First-principles data

We ran r²SCAN+U on CeAl(BO$_{3}$)$_{2}$ in No. 148 and found that its magnetic moment per atom is 0.1 Bohr magnetons per atom.

We ran r²SCAN shifted to the HSE06 gap on Ge(SO4)2 in R3 and found that its n(0) is 1.66, its optical dielectric constant is 2.77, its index of refraction at 589 nm is 1.68, its birefringence Δn at long wavelengths is 0.019, its optical anisotropy Δn (589 nm) is 0.020 and its constringence is 61.

When Ta2AuC in P63/mmc is calculated with DFT-r2SCAN, the N(E$_{F}$) with SOC is 0.49 per eV per atom.

We ran DFT-r2SCAN on Mg$_{4}$Rh$_{2}$AlSi in No. 187 and found that its mean Bader atomic volume of magnesium is 6.6 Å3, its mean Bader atomic volume of rhodium is 38.9 Å3, its mean Bader atomic volume of aluminum is 11.5 Å3 and its mean Bader atomic volume of silicon is 21.4 Å3.

We ran DFT-r2SCAN on Sr$_{3}$MgSi$_{2}$O$_{8}$ in No. 15 and found that its average net Bader charge per Sr atom is 1.64 e, its average net Bader charge per Mg atom is 1.77 e, its average net Bader charge per Si atom is 3.29 e and its average net Bader charge per O atom is -1.66 e.

When Nd2Ni2Cd in P4/mbm is calculated with DFT-r2SCAN, the ΔE$_{f}$ is -0.3 eV atom⁻¹.

When Sr2Pt3InAl4 in P-4m2 is calculated with DFT-r2SCAN, the 450 nm reflectance is 56 %, the 550 nm reflectance is 64 %, the 633 nm reflectance is 66 % and the 650 nm reflectance is 66 %.

When Au$_{6}$Zn$_{12}$Sn in No. 166 is calculated with DFT-r2SCAN, the closest Zn–Zn contact distance is 2.59 angstrom, the first-neighbor distance r(Au–Zn) is 2.62 angstrom and the first-neighbor distance r(Zn–Sn) is 2.94 angstrom.

We ran r²SCAN+rVV10 on C$_{22}$H$_{16}$O in No. 2 and found that its first-neighbor distance r(C–H) is 1.08 angstrom, its first-neighbor distance r(C–O) is 1.23 angstrom and its closest C–C contact distance is 1.36 angstrom.

When LiMo6S8 in R-3 is calculated with DFT-r2SCAN, the volume per atom is 18 Å³/atom.

We ran DFT-r2SCAN on Pd2PtTe4 in C2/m and found that its colour parameter L* is 85, its a* coordinate in CIELAB color space is 0.00, its b* is 7 and its chroma (C*$_{ab}$) is 7.

When Sn-119 Moessbauer spectrometry of ZrGaSn in No. 63 is calculated with DFT-r2SCAN, the Sn isomer shift δ (vs. CaSnO$_{3}$ or SnO$_{2}$) is 1.90 mm/s, the ΔE$_{Q}$(Sn) is 1.12 mm/s, the Sn-site V$_{zz}$ is -13.4 ×10²¹ V/m² and the η of the EFG at Sn is 0.23.